{"formula": "Cl diffusion along the bcc-Mo Σ13 (510)[001] symmetrical tilt grain boundary", "xc": "RPBE", "remark": "the same calculation in r2SCAN missed its lab check; may depend on the cell's width", "Q ∥ [1-50] (incl. any defect formation) [eV]": 3.04, "activation energy difference relative to bulk diffusion, along the easiest direction [eV]": -1.73, "Q_gb,min − Q_bulk + E_seg [eV]": -4.00}
{"formula": "N diffusion along the (11-24)[1-100] symmetric tilt grain boundary in hcp Ru", "xc": "DFT (r2SCAN)", "remark": "this method missed its lab check", "Q ∥ [1-100] (incl. any defect formation) [eV]": 1.63, "Q ∥ [22-4-3] (incl. any defect formation) [eV]": 1.33, "activation energy difference relative to bulk diffusion, along the easiest direction [eV]": 0.32, "Q_gb,min − Q_bulk + E_seg [eV]": -1.48}
{"formula": "Ru grain-boundary diffusion in fcc Cu along the Σ5 (310)[001] symmetric tilt boundary", "xc": "DFT (r2SCAN)", "remark": "this method missed its lab check; may depend on the cell's width", "Q ∥ [1-30] (incl. any defect formation) [eV]": 1.80, "activation energy difference relative to bulk diffusion, along the easiest direction [eV]": -1.00, "Q_gb,min − Q_bulk + E_seg [eV]": -1.28}
{"formula": "Ag diffusion along the coincidence interface of Cu(111) with Ta-terminated trigonal Ta2N(0001)", "case": "13:9 coincidence cell, rotation angle 13.9°, Ta2N strained by -1.2% and -1.2%", "xc": "DFT (r2SCAN)", "remark": "this method missed its lab check; an idealized interface", "Q ∥ [-101] (incl. any defect formation) [eV]": 1.65, "Q ∥ [1-21] (incl. any defect formation) [eV]": 1.65, "activation energy difference relative to bulk diffusion, along the easiest direction [eV]": -0.15, "Q_gb,min − Q_bulk + E_seg [eV]": -0.31}
{"formula": "W diffusion in bulk fcc Rh", "xc": "DFT (r2SCAN)", "remark": "this method missed its lab check", "sum of migration energy and any defect formation energy [eV]": 4.17}
{"formula": "H grain-boundary diffusion in fcc Ir along the Σ5 (310)[001] symmetric tilt boundary", "xc": "DFT (PBEsol)", "remark": "the same calculation in r2SCAN missed its lab check", "Q ∥ [001] (incl. any defect formation) [eV]": 0.28, "Q ∥ [1-30] (incl. any defect formation) [eV]": 0.08, "activation energy difference relative to bulk diffusion, along the easiest direction [eV]": -0.35, "Q_gb,min − Q_bulk + E_seg [eV]": -1.11}
{"formula": "C diffusion along the coincidence interface of Ru(0001) with N-terminated wurtzite AlN(000-1)", "case": "4:3 coincidence cell, rotation angle 30°, AlN strained by 0.5% and 0.5%", "xc": "DFT (PBEsol)", "remark": "the same calculation in r2SCAN missed its lab check; an idealized interface", "Q ∥ [2-1-10] (incl. any defect formation) [eV]": 1.68, "Q ∥ [01-10] (incl. any defect formation) [eV]": 1.68, "activation energy difference relative to bulk diffusion, along the easiest direction [eV]": 0.10, "Q_gb,min − Q_bulk + E_seg [eV]": -0.50}
{"formula": "O diffusion along the coincidence interface of Cu(001) with TiN(001)", "case": "13:9 coincidence cell, rotation angle 33.7°, TiN strained by 1.5% and 1.5%", "xc": "DFT (r2SCAN)", "remark": "this method missed its lab check; an idealized interface", "Q ∥ [110] (incl. any defect formation) [eV]": 1.18, "Q ∥ [-110] (incl. any defect formation) [eV]": 1.18, "activation energy difference relative to bulk diffusion, along the easiest direction [eV]": 0.58, "Q_gb,min − Q_bulk + E_seg [eV]": -1.62}
{"formula": "H diffusion along the coincidence interface of Ru(0001) with N-terminated WC-type TaN(0001)", "case": "16:13 coincidence cell, rotation angle 13.9°, TaN strained by 2.2% and 2.2%", "xc": "DFT (PBEsol)", "remark": "the same calculation in r2SCAN missed its lab check; an idealized interface", "Q ∥ [2-1-10] (incl. any defect formation) [eV]": 0.74, "Q ∥ [01-10] (incl. any defect formation) [eV]": 0.74, "activation energy difference relative to bulk diffusion, along the easiest direction [eV]": 0.16, "Q_gb,min − Q_bulk + E_seg [eV]": 0.17}
{"formula": "Cr diffusion along the coincidence interface of Cu(111) with β-Si3N4(0001)", "case": "matched at 9:1 surface cells, rotated by 0°, Si3N4 strained by -0.3% and -0.3%", "xc": "DFT (r2SCAN)", "remark": "this method missed its lab check; an idealized interface", "Q ∥ [-101] (incl. any defect formation) [eV]": 1.70, "Q ∥ [1-21] (incl. any defect formation) [eV]": 1.70, "activation energy difference relative to bulk diffusion, along the easiest direction [eV]": -0.19, "Q_gb,min − Q_bulk + E_seg [eV]": -0.79}
{"formula": "Mg atom migration along the coincidence-matched Ir(111)/TiN(111) heterointerface with Ti-terminated TiN", "case": "16:13 coincidence cell, rotation angle 13.9°, TiN strained by 0.8% and 0.8%", "xc": "RPBE", "remark": "the same calculation in r2SCAN missed its lab check; an idealized interface; metastable, as the host can rebuild around the defect", "Q ∥ [-101] (incl. any defect formation) [eV]": 3.54, "Q ∥ [1-21] (incl. any defect formation) [eV]": 3.54, "activation energy difference relative to bulk diffusion, along the easiest direction [eV]": -0.43, "Q_gb,min − Q_bulk + E_seg [eV]": -0.57}
{"formula": "Au diffusion along the coincidence interface of Ir(111) with O-terminated α-quartz SiO2(0001)", "case": "matched at 13:4 surface cells, rotated by 13.9°, SiO2 strained by -0.4% and -0.4%", "xc": "DFT (PBEsol)", "remark": "the same calculation in r2SCAN missed its lab check; an idealized interface; may depend on the cell's width", "Q ∥ [-101] (incl. any defect formation) [eV]": 2.65, "Q ∥ [1-21] (incl. any defect formation) [eV]": 2.65, "activation energy difference relative to bulk diffusion, along the easiest direction [eV]": -1.69, "Q_gb,min − Q_bulk + E_seg [eV]": -3.18}
{"formula": "interfacial diffusion of P at the Rh(111)/α-Al2O3(0001) coincidence interface with Al termination", "case": "3:1 coincidence cell, rotation angle 30°, Al2O3 strained by -2.2% and -2.2%", "xc": "DFT (PBEsol)", "remark": "the same calculation in r2SCAN missed its lab check; an idealized interface; the cell's two interfaces act on each other across the thin layer", "Q ∥ [-101] (incl. any defect formation) [eV]": 1.66, "Q ∥ [1-21] (incl. any defect formation) [eV]": 1.66, "activation energy difference relative to bulk diffusion, along the easiest direction [eV]": -0.86, "Q_gb,min − Q_bulk + E_seg [eV]": -1.73}